Simulation summary

## beta-trisilicon tetranitride, Ta replacing Si, net spin 1 μB at charge 0 and 0 μB at charge -1
DFT-HSE06 results
remark: the spin is unsure; a lower electronic state was found; such values missed their lab check
0 K emission peak width (FWHM) for capture of a VBM hole by the -1 charge state: 0.63 eV

## monoclinic hafnium zirconate (Pc), Pt replacing Hf, net spin 0 μB at charge -2 and 1 μB at charge -3, in a metastable form at charge -3
DFT-HSE06 results
remark: one charge is never the lowest (negative U); the host also self-traps holes; such values missed their lab check
0 K emission peak width (FWHM) for capture of a VBM hole by the -3 charge state: 0.62 eV

## 4H-carborundum (P63mc), Mo replacing Si, on the quasi-cubic site of Si, net spin 2 μB at charge 0 and 3 μB at charge -1
HISS results
remark: the spin is unsure; such values missed their lab check
0 K emission peak width (FWHM) for capture of a VBM hole by the -1 charge state: 0.41 eV

## baddeleyite-type hafnium dioxide, N in an interstitial position, net spin 1 μB at charge 0 and 0 μB at charge -1
DFT-HSE06 results
remark: the host also self-traps holes; such values missed their lab check
0 K emission peak width (FWHM) for capture of a VBM hole by the -1 charge state: 0.54 eV

## diamond cubic elemental silicon (Fd-3m), substitutional Se, net spin 0 μB at charge +2 and 1 μB at charge +1
DFT-r2SCAN results
remark: such values missed their lab check
FWHM at 0 K of the luminescence from electron capture by a centre of charge +2: 0.07 eV
0 K emission peak width (FWHM) for capture of a VBM hole by the +1 charge state: 0.07 eV

## wurtzite GaN (P63mc), B on Ga's site next to a vacancy of Ga, net spin 1 μB at charge -2 and 0 μB at charge -3
HISS results
remark: such values missed their lab check
0 K emission peak width (FWHM) for capture of a VBM hole by the -3 charge state: 0.48 eV

## alpha-aluminium oxide, Ga replacing Al, net spin 1 μB at charge -1 and 0 μB at charge -2
DFT-HSE06 results
remark: one charge is never the lowest (negative U); such values missed their lab check
0 K emission peak width (FWHM) for capture of a VBM hole by the -2 charge state: 0.70 eV

## C (Fd-3m), Ge on C's site next to a vacancy of C, net spin 2 μB at charge 0 and 1 μB at charge -1
DFT-HSE06 results
remark: such values missed their lab check
FWHM at 0 K of the luminescence from electron capture by a centre of charge 0: 0.18 eV
0 K emission peak width (FWHM) for capture of a VBM hole by the -1 charge state: 0.18 eV

## diamond-cubic Ge (Fd-3m), O on Ge's site, net spin 1 μB at charge -1 and 0 μB at charge -2
DFT-HSE06 results
remark: it has rearranged away from the named sites; such values missed their lab check
0 K emission peak width (FWHM) for capture of a VBM hole by the -2 charge state: 0.09 eV

## alpha-quartz SiO2 (P3221), Ir on Si's site, net spin 0 μB at charge +1 and 1 μB at charge 0, in a metastable form at charge 0
DD-r²SCAN results
remark: a lower electronic state was found; such values missed their lab check
0 K emission peak width (FWHM) for capture of a VBM hole by the 0 charge state: 0.58 eV

## wurtzite aluminium nitride, Al vacancy, net spin 2 μB at charge +1 and 3 μB at charge 0
HISS results
remark: may be a broken-symmetry spin state; such values missed their lab check
FWHM at 0 K of the luminescence from electron capture by a centre of charge +1: 0.43 eV
0 K emission peak width (FWHM) for capture of a VBM hole by the 0 charge state: 0.58 eV

## monoclinic zirconium oxide, W replacing Zr, net spin 0 μB at charge +2 and 1 μB at charge +1
DD-r²SCAN results
remark: the host also self-traps holes; such values missed their lab check
0 K emission peak width (FWHM) for capture of a VBM hole by the +1 charge state: 0.55 eV